Calculated properties

SiC [P3m1], Cu substituting for Si (site 5 of 5), 1 in 35 by r2SCAN+rVV10 → M_tot per cell 3 Bohr magnetons, largest local magnetic moment (spin contribution) 0.590 Bohr magnetons
LiRuF6 [P312], neutral H interstitial, 24-atom cell by LDA → M_tot per cell 8 Bohr magnetons, largest local magnetic moment (spin contribution) 1.865 Bohr magnetons
kyanite (Al2SiO5) [P-1], Cd substituting for Al (site 2 of 4), 1 in 8 by SCAN → M_tot per cell 1 Bohr magnetons, largest local magnetic moment (spin contribution) 0.400 Bohr magnetons
NbNi₃Se₄ [#215], Cu_Ni, 1-in-12 replacement by r2SCAN+rVV10 → M_tot per cell 11 Bohr magnetons, largest local magnetic moment (spin contribution) 0.795 Bohr magnetons
BaZn₂Si₂O₇ [#63], Sb_Si, 1-in-4 replacement by MGGAC → M_tot per cell 1 Bohr magnetons, largest local magnetic moment (spin contribution) 0.203 Bohr magnetons
perovskite KNiF₃, V_Ni[0], simulation box of 40 atoms by PBEsol (remark: doubtful) → M_tot per cell 0.191 Bohr magnetons, largest local magnetic moment (spin contribution) 1.494 Bohr magnetons
InNbO₄ [#13], Si_In, 1-in-4 replacement by vdW-DF2 (remark: doubtful: the moment doesn't fit the electron count, so bands are partly filled on this k-mesh) → M_tot per cell 0.878 Bohr magnetons, largest local magnetic moment (spin contribution) 0.411 Bohr magnetons
Ca3SiO [Imma], C substituting for O, 1 in 6 by r2SCAN (remark: doubtful: the moment doesn't fit the electron count, so bands are partly filled on this k-mesh) → M_tot per cell 0.890 Bohr magnetons, largest local magnetic moment (spin contribution) 0.542 Bohr magnetons
CaCr₂Se₄ [#10], substitutional vanadium impurity at the Cr site (site 2 of 2), 1-in-8 replacement by r2SCAN → M_tot per cell 23 Bohr magnetons, largest local magnetic moment (spin contribution) 3.093 Bohr magnetons
CuC₄N₂H₄Cl₂, Cd_Cu in a sheet, 1-in-4 replacement by HSE06 (remark: doubtful: two programs disagree under PBEsol) → M_tot per cell 3 Bohr magnetons, largest local magnetic moment (spin contribution) 0.704 Bohr magnetons
γ-InSe, Au_In (site 2 of 2), Au doping level: 25% by rVV10 (remark: doubtful) → M_tot per cell 0.106 Bohr magnetons, largest local magnetic moment (spin contribution) 0.043 Bohr magnetons
BaLa2FeS5 [I4/mcm], neutral Fe vacancy, 36-atom cell by PBEsol (remark: doubtful: it relaxed to a cell whose proportions differ from the given one's by over 8%) → M_tot per cell 14 Bohr magnetons, largest local magnetic moment (spin contribution) 3.253 Bohr magnetons
CaRuO4 [I41], neutral Ca interstitial, 24-atom cell by AM05 → M_tot per cell 0.058 Bohr magnetons, largest local magnetic moment (spin contribution) 0.221 Bohr magnetons
RbH₄VO₂F₄ [#15], Vac_F[0] (site 1 of 2), simulation box of 24 atoms by MS-PBEl → M_tot per cell 5 Bohr magnetons, largest local magnetic moment (spin contribution) 2.558 Bohr magnetons
Mg₄SSe₃ [#31], As_S, 1-in-8 replacement by r2SCAN+rVV10 → M_tot per cell 1 Bohr magnetons, largest local magnetic moment (spin contribution) 0.424 Bohr magnetons
Zn₈SSe₇ [#1], V_Zn[0] (site 4 of 6), simulation box of 32 atoms by DD-r2SCANH (remark: doubtful) → M_tot per cell 0.000 Bohr magnetons
NiTa2O6 [P42/mnm], Mg substituting for Ta, 1 in 8 by GAM (remark: doubtful: the moment doesn't fit the electron count, so bands are partly filled on this k-mesh) → M_tot per cell 5.324 Bohr magnetons, largest local magnetic moment (spin contribution) 1.587 Bohr magnetons
Hf3ZrS2Se6 [P3m1], Br substituting for S (site 1 of 2), 1 in 8 by rVV10 (remark: doubtful) → M_tot per cell 0.454 Bohr magnetons, largest local magnetic moment (spin contribution) 0.074 Bohr magnetons
orthorhombic LaInO₃, Ca_La, 1-in-8 replacement by PBEsol (remark: doubtful: the moment doesn't fit the electron count, so bands are partly filled on this k-mesh) → M_tot per cell 0.669 Bohr magnetons, largest local magnetic moment (spin contribution) 0.040 Bohr magnetons
Y₂I₃ [#12], V_I[0] (site 3 of 3), simulation box of 30 atoms by r2SCAN → M_tot per cell 1 Bohr magnetons, largest local magnetic moment (spin contribution) 0.166 Bohr magnetons
2H-WTe₂ [#194], Ru_W, Ru doping level: 25% by rVV10 (remark: doubtful: the moment doesn't fit the electron count, so bands are partly filled on this k-mesh) → M_tot per cell 0.625 Bohr magnetons, largest local magnetic moment (spin contribution) 0.437 Bohr magnetons
YAlGeO₅ [#55], Sb_Ge, 1-in-4 replacement by AM05 → M_tot per cell 1 Bohr magnetons, largest local magnetic moment (spin contribution) 0.244 Bohr magnetons
Hf₃ZrS₅Te₃ [#6], V_Hf[0] (4-fold site), simulation box of 24 atoms by r2SCAN+rVV10 → M_tot per cell 0.000 Bohr magnetons, largest local magnetic moment (spin contribution) 0.000 Bohr magnetons
NiNbGe₂ [#129], Nbᵢ[0], simulation box of 32 atoms by r2SCAN (remark: doubtful) → M_tot per cell 1.754 Bohr magnetons